Computed values

## reaction TaCp2* + H* → Ta(Cp)* + CpH* on N-terminated ε-TaN(10-11)
rev-vdW-DF2 results
remark: the barrier may be far too high, as the path may not begin at the reactant's lowest pose
Ta-C bond length in the transition state (breaking bond): 2.46 Å
C-H separation at the saddle point for the nascent bond: 1.54 Å
magnitude of the imaginary vibrational wavenumber at the saddle point, slab kept rigid: 937 1/cm
Q_ads^TS (Bader, net): -0.42 e
zero-point energy correction to the forward activation energy: -0.19 eV